First-principles data

Task: estimate the r2SCAN+rVV10 result for tetragonal InAgGeS4 in I-4, no. 82.
Answer: K_0 36 GPa

Task: estimate the r2SCAN+U result for Ba4ZrV3O12 in C2.
Answer: K_0 122 GPa

Q: What does r2SCAN give for orthorhombic ordered W0.75Mo0.25B in Imm2, no. 44?
A: The K_0 is 353 GPa.

Task: estimate the r2SCAN result for Ti3VGa2N2 in P3m1.
Answer: K_0 170 GPa